PET-OMAD-S (machine-learned potential) run on BaCa2P2 (space group P-3m1) (remark: without LO-TO splitting) finished: top zone-centre optical mode = 246 cm^-1
PBEsol run on AgLaSb (space group #109) finished: out-of-plane (c-axis) ρλ product = 38.86 10⁻¹⁶ Ω m²
PET-MAD-S 1.6 (machine-learned potential) run on SnGeSi4 (space group #156), uniaxial strain ε = +0.8% along [0001] finished: minimum optical phonon frequency ω_min at the Γ point (imaginary modes negative) = 38.60 cm^-1
non-SCC DFTB (tight binding) run on beta-cristobalite silicon(IV) oxide (space group #122) finished: minimum optical phonon frequency ω_min at the Γ point (imaginary modes negative) = 134.9 cm^-1
PBEsol run on Zn4Ag3Cu (space group #123) finished: theoretical bandgap = 0.0 eV
rVV10 run on In2SiGeS6 (space group #8) finished: heat of formation = -0.6 eV/atom
HSE06 run on SnPb4S3Se2 (space group #44), (100) biaxial strain, ε = -3% (remark: doubtful: the gap is so narrow that the bands may be crossed or inverted) finished: theoretical direct gap E_g,dir = 0.356 eV
MACE-MPA-0 (machine-learned potential) run on CuGdOSe (space group #129), uniaxially strained by +2.25% along [100], zero transverse strain finished: minimum optical phonon frequency ω_min at the Γ point (imaginary modes negative) = 33.49 cm^-1